Compound	Symmetry	Method	Remark	Computed band-gap energy [eV]
In₄Ga₄As₆SbP	Pm	RPBE+D3	doubtful: so small a gap may close between the k-points	0.05